First-principles data

compound; symmetry; case; method; remark; result
glassy In2O3; -; reaction In-O + H2 → In-H + H-O of one molecule with one In-O bond, for a single typical 2.23 Å bond, target In 6-fold coordinated by O, leaving O 4-fold by In at 101°, 103° and 114° to the bond; r2SCAN on r2SCAN+rVV10 geometries; "the same calculation in r2SCAN+rVV10 missed its lab check on reaction energies; a learned potential made the glass; other bonds change too; the search is unsure in glasses with a metal; reducing the cations instead may be far more favourable"; energy change on reaction, starting from the free gas and the gas-free glass (negative when favoured) 1.14 eV
amorphous InGaZnO4 surface carrying 6.9 × 10¹⁴ OH/cm²; -; "band of the C-C stretch of CH3 bonded to C (mixed with the rock of CH3 bonded to C; antisymmetric N-C stretch of CH2 bonded to C and N; the higher in wavenumber of 2 such; one mode per cell) at the reacting site before the step O-SiH2(NEt2)* + H2O → O-SiH2(OH)* + HNEt2 (earlier: SiH2(NEt2)2 binds at O-H and loses NEt2 as HNEt2), cell covering 1.2 square nanometres"; DFT-PBEsol; one small patch, and a learned potential made the glass; average length of the stretching bonds 1.519 Å
elementary step CHCHNCH* + * → CHCHN* + CH* on Al-terminated NiAl(100); -; -; optB88-vdW//rev-vdW-DF2; the same calculation in rev-vdW-DF2 missed its lab check; forward barrier E_a,fwd, referenced to the adsorbed reactant 0.60 eV
Ru(Me-amd)2(CO)2 adsorbed on Al-terminated RuAl(100) precovered with 2.5 CH3 per nm²; -; 1.61 nm² cell, Me-amd: N,N'-dimethylacetamidinate; rev-vdW-DF2; -; "longest Ru-C bond length in the adsorbate 1.93 Å; longest C-O bond length in the adsorbate 1.27 Å"
pristine Ru(0001); -; ordered monolayer of the phosphonic acid C6H6F9O3P (R-PO(OH)2 → RPO3H* + ½ H2, R = 1H,1H,2H,2H-perfluorohexyl), molecular coverage 3.17 nm⁻², 2 per periodic cell; optB88-vdW on rev-vdW-DF2 geometries; not checked against measurements; average reaction energy per adsorbate (uncoated surface and gas as reference, negative = favourable) -2.76 eV
zincblende GaAs; -; (Se_As + H_i) complex, net magnetization 0 μB (q = +2), 1 μB (q = +1), metastable geometry for q = +1; DFT (r2SCAN); "one charge is never the lowest (negative U); the pair isn't bound at some charges; from an extrapolated curve; such barriers missed their lab check, and real ones can be far lower"; "height of the crossing point above the initial-state minimum in the configuration coordinate diagram, electron capture at q = +2 0.00 eV; Marcus barrier for electron capture in charge state +2 0.00 eV; Marcus barrier for hole capture in charge state +1 0.14 eV"
Ni3Si; Pm-3m, cubic; one He atom captured by the Ni monovacancy, V_Ni-trapped He, 8 Ni/4 Si coordination, V_Ni formation counted, referenced to He(g) and pure Ni; DFT (r2SCAN); not checked against measurements; "solution energy E_sol excluding zero-point energy 3.75 eV; ZPE-corrected solution energy 3.85 eV"
HfO2/SiO2/Si0.75Ge0.25(001) (channel strained to Si); -; "Ge atom (bonded to 1 B at 2.08 Å, 2 Si at 2.38 to 2.40 Å and 1 Ge at 2.43 Å; bonded to the added B; 1.7 Å into the Si0.75Ge0.25 from the Si0.75Ge0.25/SiO2 interface at the channel's lower face) at a Si dangling bond (backed by two Ge and one O) with B in place of the Si (charge 0; 0.9 Å into the Si0.75Ge0.25 from the Si0.75Ge0.25/SiO2 interface at the channel's lower face) in a stack"; HSE06 ΔSCF; "atoms' shifts narrowly missed their lab check; one small model of the interface; the alloy is an ordered stand-in"; Ge 2p binding energy shift referenced to the average in the interior of defect-free Si0.75Ge0.25 -0.12 eV
bilayer of GaSe-type Ga2SSe (S-Ga-Ga-Se from the bottom) sliding from AbbA BccB to AbbA CaaC stacking; -; stacking notation starts at the bottom, capitals mark anions; r2SCAN+rVV10; not checked against measurements; "magnitude of the electrostatic potential step across a lone GaSe-type Ga2SSe layer on this lattice 0.216 V; change in the electrostatic potential jump, upper minus lower vacuum 23.2 mV; switchable P_2D (half the absolute change in vertical dipole per area) 0.103 pC/m; interlayer binding energy (in AbbA BccB stacking) 15.10 meV/Å²; sliding barrier (out of AbbA BccB stacking) 14.33 meV per unit cell; sliding barrier per area (out of AbbA BccB stacking) 1.232 meV/Å²"
near-interface V_P-H defect in an Al2O3/In-terminated InP(001) stack; -; 2.0 Å from interface 1 into the InP, whose upper (001) face is cation-terminated and abuts Al2O3; DFT (r2SCAN); "one site in one model; the passivant doesn't stay bonded at the defect; includes a wider rearrangement of the stack; its depth differs with its charge; not checked against measurements"; E_bind of H (isolated-atom reference, positive = stable against loss of the atom), same charge +2 with and without the atom 3.41 eV
TiC; Fm-3m, cubic; Be_i defect; RPBE on r2SCAN geometries; not checked against measurements; solution energy of Be relative to bulk Be 2.26 eV
initially clean α-Al2O3(1-102) surface after adsorption of 12.3 HF molecules per nm²; -; simulation cell with a 1.22 nm² cross-section parallel to the surface; r2SCAN+rVV10; "a rebuilt layer, which a real surface needn't reach; from a provisional projection"; "mean ICOHP per F–Al bond, added F with 1 Al neighbours -6.90 eV; mean fluorine–aluminum bond order (ICOBI) for added fluorine bound to 1 Al 0.52"
antipolar Pbca phase of HfO2 with La substituted on 6.25% of the cation sites and 1.56% of the O sites vacant for charge compensation; -; polar-phase (001) in-plane lattice, ε_∥ = 0%, this phase in its lowest-energy epitaxial orientation, single quasirandom Hf30La2O63 supercell; DFT (LDA); not checked against measurements; "smallest of the three pseudocubic lattice parameters 5.003 Å; intermediate pseudocubic lattice parameter 5.033 Å; maximum pseudocubic lattice parameter 5.211 Å"
amorphous In-Ga-O with In:Ga = 1:5; -; "Ga atom (bonded to 5 O; to 4 O without the defect; 3.23 Å from the defect) at an O vacancy (charge +2; the missing O was bonded to 2 In and 2 Ga; nearest metals Ga at 1.7 Å, Ga at 2.2 Å, In at 2.5 Å, In at 2.9 Å and Ga at 3.1 Å)"; HSE06 on r2SCAN geometries; "such values missed their lab check; a learned potential made the glass; includes a lasting rearrangement of the glass; the sign means little, as η is near 1"; ⁷¹Ga quadrupole coupling C_Q (eQV_zz/h) 10.8 MHz
bare Al(111); -; Cl atom (bonded to Al of the surface) of the adsorbed product of the step WCl5 → WCl4* + Cl*, coverage 0.91 per nm²; r2SCAN ΔSCF on r2SCAN+rVV10 geometries; "its lab check passed, but had no case like this; the product may have lower forms"; BE(Cl 2p3/2) relative to the Fermi edge with single-line experimental calibration 197.99 eV
hydroxylated m-HfO2(001) slab with 7.6 bridge-bonded OH per nm² of surface; -; "F atom (bonded to N; one of 3 alike) of intact adsorbed NF3, coverage 0.95 × 10¹⁴ cm⁻²"; PBEsol ΔSCF on r2SCAN+rVV10 geometries; "not checked against measurements; at best metastable, as a reacted form is lower; less sure, as electrons probably drifted into a level that the hole pulls down"; F 1s BE shift (reference: F attached to N in NF3 vapor) -1.26 eV
reaction Al(C2H5)3* → Al(C2H5)2* + C2H5* on Al/Sc-terminated Al3Sc(111) precovered with 2.5 (MeCp) per nm²; -; 2.03 nm² of surface per periodic cell; optB88-vdW//rev-vdW-DF2; "the same calculation in rev-vdW-DF2 missed its lab check on clean surfaces' barriers; the layer rearranges into a higher form than its reference, and a lower one may exist; may include a further rebuilding of the surface; it binds differently on the clean surface; the clean surface's cell may differ in width"; transition-state energy relative to that on the clean surface, both referenced to the gas phase 1.40 eV
O vacancy with added 2 H near the interface of SiO2 on Si(001) (model 3); -; located in Si, interface 1 at a distance of 0.3 Å; hybrid DFT (HSE06); "one site in one model; not checked against measurements"; "total binding energy with respect to 2 isolated H atoms (positive = stable), with the charge state held at 0 4.95 eV; binding energy of 2 H atoms with respect to free atoms, positive for bound, Fermi level at the Si valence-band edge 4.95 eV; binding energy relative to 2 atomic H (positive if bound), Fermi level at the center of the Si bandgap 4.95 eV; E_b(2 H), free-atom reference, positive if bound, E_F at E_C(Si) 4.95 eV"
Si-Si bond cleavage in SiH(OSiH3)2-SiH3 (a cluster model of the native oxide on silicon) by NH2O⁻ in aqueous solution; -; extra explicit waters: 3, etchant: 1 M, mechanism: associative; PBE0-D3(BJ)/SMD//B3LYP-D4; this method missed its lab check; "largest free energy barrier at 25 °C measured from the reactants or any preceding minimum 33.9 kJ/mol; decadic logarithm of the Eyring–Polanyi rate per bond in s⁻¹ at 25 °C with etchant at 1 mol dm⁻³ 6.9"
amorphous multicomponent oxide with In, Ga and Zn cations in a mole ratio of 1:3:2; -; "hydroxyl's O at interstitial H (charge -1; with two electrons trapped on metals)"; HSE06 ΔSCF on r2SCAN geometries; "a learned potential made the glass; without the cell's charged background, about 0.2 eV higher per unit of positive charge; some sites may ionize in a larger cell; some sites include a lasting rearrangement of the glass; most sites are probably less stable than at charge +1"; "site-averaged O 1s CLS (33 sites, site BE minus mean O BE in the defect-free film) 0.86 eV; XPS binding-energy shift of O 1s from the oxygen average in the defect-free film (lowest value among 33 sites) -0.25 eV; O 1s chemical shift with respect to the average O 1s binding energy in the defect-free film, highest of 33 sites 1.94 eV; O 1s core-level binding energy shift relative to the O average in the defect-free film, averaged over the 8 sites bonded to 1 Ga and 1 Zn 1.01 eV; O 1s BE shift vs. the defect-free film's O mean (average of the 7 sites with 1 In, 1 Ga, and 1 Zn nearest neighbors) 0.75 eV; O 1s core-level binding energy shift relative to the O average in the defect-free film, averaged over the 4 sites bonded to 1 In and 1 Zn 0.36 eV"
Cr_W in free-standing monolayer 2H-WTe2; -; -; dielectric-dependent range-separated hybrid r2SCAN; a charge is only barely stable; "stable charge state at midgap Fermi level 0.00 e; upper end of the range of stable charges 1 e; lowest stable charge state -1 e"
amorphous multicomponent oxide with In, Ga and Zn cations in a mole ratio of 4:1:1; -; "Zn atom (bonded to 4 O; 3.98 Å from the defect) at an O vacancy (charge +2; the missing O was bonded to 2 In and 1 Ga; nearest metals Ga at 2.2 Å, In at 2.3 Å, In at 2.4 Å, Zn at 3.0 Å and In at 3.0 Å)"; LAK on r2SCAN geometries; "such values missed their lab check; a learned potential made the glass; includes a lasting rearrangement of the glass"; nuclear quadrupole coupling constant C_Q of ⁶⁷Zn 15.6 MHz
the aqueous cleavage of the Si-O bond of Si(OH)3-OSi(CH3)3 (a cluster model of a silylated oxide or low-k film) by H3PO4; -; 3 further explicit waters, etchant at 1 mol/L, associative path; ωB97M-V/SMD//B3LYP-D4; this method missed its lab check; "ΔG(separated reactants → reactant complex) at 25 °C 17.4 kJ/mol; Gibbs free energy of the first intermediate (adduct) relative to the separated reactants at 25 °C 62.3 kJ/mol; ΔG of TS2 vs. separated reactants (H transfer, 25 °C) 70.5 kJ/mol; relative Gibbs energy of the adduct INT2 (25 °C, separated reactants as zero) 53.3 kJ/mol; ΔG(TS3, H transfer) vs. separated reactants at 25 °C 77.6 kJ/mol; G(INT3, adduct) − G(separated reactants) at 25 °C 77.4 kJ/mol"
SiICH2CHCH2* dissociation into CH2CHCH2* and SiI* on the Co/Si-terminated CoSi2(110) surface; -; -; r2SCAN+rVV10//rev-vdW-DF2; "the same calculation in rev-vdW-DF2 missed its lab check; the surface itself rearranges"; forward barrier E_a,fwd, referenced to the adsorbed reactant 0.90 eV
sinoite (Si2N2O); -; (Al_Si + B_Si) complex, charge 0, spin 1, about C1 symmetry, nucleus: Si with 1 O at 1.62 Å and 3 N at 1.66 to 1.82 Å, 3.23 Å from the atom with the most spin; hybrid DFT (HSE06); the isotropic part lacks core polarization; "²⁹Si A-tensor principal component of least magnitude 12.5 MHz; ²⁹Si A-tensor principal component of second-largest magnitude 13.4 MHz; ²⁹Si HF tensor principal value A_ii (largest in magnitude) 13.7 MHz"
Mo(110), with half a layer of O in threefold hollows (2×1); -; "band of the C-H stretch of CH3 bonded to N (the higher in wavenumber of 2 such; one mode per cell) at the reacting site after the step SiMe3(NMe2) → SiMe3* + NMe2*, 1.1 nm² cell"; rev-vdW-DF2; "such values missed their lab check in r2SCAN+rVV10; the product may have lower forms"; ω_harm 2911 cm⁻¹
O at an interstitial site in amorphous In-Ga oxide (In:Ga = 1:1 at. ratio); -; avg. over sites; DD-PBE0; "a learned potential made the glass; not checked against measurements; it may sooner change its charge at some sites; a lower hop is often missed"; lowest single-hop barrier (charge -2, the spare oxide ion moves on) 0.89 eV
the reaction CHCHCCC* → CHCHC* + C2* on Al/Cu-terminated η2-CuAl(001) (axes b < c < a); -; -; rev-vdW-DF2; the surface itself rearranges; "d(C–C) at the saddle point for the bond being cleaved 1.95 Å; modulus of the imaginary harmonic frequency of the transition structure on a rigid slab 450 cm⁻¹; q_Bader(ads) at the TS -3.79 e; ΔE_ZPE‡ for the forward reaction -0.08 eV"
TMS-capped α-cristobalite SiO2(101) with 2.4 nm⁻² OSi(CH3)3 and 2.4 nm⁻² OH; -; one impact of a neutral 50 eV Ar atom, incident along the normal, on a line that passes 1.79 Å from H 0.4 Å above the top and 1.19 Å from H 0.1 Å below the top, slab at 0 K, depths below the host's highest atom, negative above it; r2SCAN molecular dynamics; "the slab is thin for this impact; one trajectory, not a mean"; "projectile depth at 26.5 fs 0.83 Å; projectile depth at 30.9 fs 1.48 Å; projectile depth at 43.6 fs 3.07 Å; projectile depth at 50.5 fs 3.40 Å; projectile depth at 138.5 fs 4.82 Å; projectile depth at 260.4 fs 5.36 Å"
8-formula-unit BaTiO3 perovskite supercell with 1 La substituted for Ba and 1 Ga for Ti; -; single SQS cell, stress σ = 0, SG R3m, pseudocubic setting with a ≤ b ≤ c; r2SCAN+rVV10; not checked against measurements; "a-axis lattice constant 3.983 Å; unit-cell dimension b 3.983 Å; lattice parameter c 3.983 Å; V_cell/Z 63.17 Å3; ⟨B–X–B⟩ angle (B = octahedral cation, X = bridging anion) 173.8 °; maximum deviation of the cell angles from 90° 0.1 °"
(100) surface of β-ZrF4; -; reaction Zr(tfac)2* + 2 F* → Zr vacancy + ZrF2(tfac)2(g) (tfac = trifluoroacetylacetonate) at a top Zr atom (originally bonded to 6 F), simulation cell with a 1.54 nm² cross-section parallel to the surface; r2SCAN+rVV10; "not checked against measurements; a state may be metastable; crowded by its periodic images"; etch product desorption energy 4.00 eV
a single Au adatom on Cu(110) under 1.5% of biaxial tension; -; -; RPBE; the same calculation in r2SCAN+rVV10 missed its lab check on metal adatoms; adatom adsorption energy, E_ads = E(slab+atom) − E(slab) − E(atom) -2.864 eV